According to HISS, AsO6SnV (space group P312) (remark: not the ground state) has a volume of 10.1 Å³ per atom.
At the HSE06 level, C2GeSi7 (space group R3m) shows a volume of 16.3 Å³ per atom.
At the HISS level, AlTaTiW (space group Pmmm) shows a volume of 16.2 Å³ per atom.
At the r²SCAN+SOC level, Au4InSc (space group Cmmm) shows a volume of 18.3 Å³ per atom.